Simulation summary

| Compound | Symmetry | Case | Method | Remark | Result |
|---|---|---|---|---|---|
| Cs2HfBrI5 | No. 107 | neutral interstitial H, 36-atom cell | SOGGA | doubtful | net μ_spin per cell 0.997 μB |
| MoMnF5 | No. 15 | neutral vacancy on the F sublattice (site 2 of 3), 28-atom cell | MGGAC | - | net μ_spin per cell 7.029 μB; largest single-site spin moment (m_max) 4.632 μB |
| zinc-blende InAs | F-43m | Pt substituting for In, 1 in 16 | PBEsol+SOC | doubtful: the moment doesn't fit the electron count, so bands are partly filled on this k-mesh | net μ_spin per cell 1.558 μB; largest single-site spin moment (m_max) 0.404 μB; largest single-atom μ_orb (magnitude) 0.118 μB |
| In2Si2O7 | No. 12 | substitutional Pd on the In site, 1 in 6 | r2SCAN | - | net μ_spin per cell 1 μB; largest single-site spin moment (m_max) 0.648 μB |
| Sn2HfSiO6 | No. 146 | neutral vacancy on the Hf sublattice, 40-atom cell | rVV10 | doubtful | net μ_spin per cell 1.994 μB; largest single-site spin moment (m_max) 0.175 μB |
| RbMnCl2Br | No. 140 | neutral vacancy on the Mn sublattice, 40-atom cell | r2SCAN | - | net μ_spin per cell 3 μB; largest single-site spin moment (m_max) 4.520 μB |
| RbNaMg2P2 | P4mm | neutral P vacancy (site 1 of 2), 24-atom cell | PBEsol | doubtful: the moment doesn't fit the electron count, so bands are partly filled on this k-mesh | net μ_spin per cell 0.653 μB; largest single-site spin moment (m_max) 0.024 μB |
| RbInBiH | R3m | Te substituting for Bi, 1 in 8 | r2SCAN | doubtful: the moment doesn't fit the electron count, so bands are partly filled on this k-mesh | net μ_spin per cell 0.556 μB; largest single-site spin moment (m_max) 0.068 μB |
| Al7P4As3 | No. 8 | neutral vacancy on the Al sublattice (site 1 of 7), 42-atom cell | PBEsol | doubtful | net μ_spin per cell 0.399 μB; largest single-site spin moment (m_max) 0.102 μB |
| rhombohedral BiFeO3 | R3c | Mn substituting for Bi, 1 in 6 | r2SCAN+rVV10 | - | net μ_spin per cell 4 μB; largest single-site spin moment (m_max) 3.894 μB |
| C40 CrSi2 | No. 180 | substitutional Ta on the Cr site, 1 in 9 | WC | doubtful | net μ_spin per cell 0.274 μB; largest single-site spin moment (m_max) 0.092 μB |
| gahnite (ZnAl2O4) | - | substitutional Au on the Al site, 1 in 16 | r2SCAN | - | net μ_spin per cell 2 μB; largest single-site spin moment (m_max) 0.891 μB |
| IrCoNiAl3 | No. 156 | substitutional Ag on the Ni site, 1 in 6 | PBEsol | doubtful | net μ_spin per cell 0.003 μB |
| SiO2 | No. 72 | substitutional Cu on the Si site (site 1 of 2), 1 in 12 | r2SCAN+D3(BJ)-ATM | - | net μ_spin per cell 3 μB; largest single-site spin moment (m_max) 1.146 μB |
| Sb4SSeTe4 | - | neutral vacancy on the Sb sublattice (site 4 of 4) in a sheet, 20-atom cell | PBEsol | doubtful | net μ_spin per cell 0.322 μB; largest single-site spin moment (m_max) 0.037 μB |
| Cs3Rb2AuBi2 | R-3m | neutral Cs vacancy (next to 6 Bi, 2 Cs and 6 Rb), 32-atom cell | WC | doubtful: the moment doesn't fit the electron count, so bands are partly filled on this k-mesh | net μ_spin per cell 0.787 μB; largest single-site spin moment (m_max) 0.106 μB |
| LiCrS2 | No. 12 | neutral Cr on the Li site, 32-atom cell | PBEsol | - | net μ_spin per cell 4.956 μB; largest single-site spin moment (m_max) 3.352 μB |
| Sr3As2 | No. 164 | substitutional Ge on the As site, 1 in 12 | PBEsol | doubtful: the moment doesn't fit the electron count, so bands are partly filled on this k-mesh | net μ_spin per cell 0.889 μB; largest single-site spin moment (m_max) 0.177 μB |
| Ga4Se3Te3 | No. 8 | neutral Ga on the Te site (site 2 of 3), 30-atom cell | r2SCAN | doubtful | net μ_spin per cell 0.332 μB; largest single-site spin moment (m_max) 0.036 μB |
| GeSi5 | P-6m2 | As substituting for Si (site 2 of 5), 1 in 40 | WC | doubtful | net μ_spin per cell 0.000 μB; largest single-site spin moment (m_max) 0.000 μB |
| cubic K2MnF6 | - | substitutional Sr on the K site, 1 in 8 | r2SCAN | - | net μ_spin per cell 13 μB; largest single-site spin moment (m_max) 2.815 μB |
| CdRhF6 | No. 148 | neutral Rh interstitial, 32-atom cell | Hartree-Fock | - | net μ_spin per cell 1 μB; largest single-site spin moment (m_max) 0.991 μB |
| KAlSiO4 | I-4 | Pb substituting for Al, 1 in 4 | mBEEF | - | net μ_spin per cell 1 μB; largest single-site spin moment (m_max) 0.237 μB |
| ZrCoCu4 | F-43m | neutral Co vacancy, 24-atom cell | mTASK | doubtful | net μ_spin per cell 3.097 μB |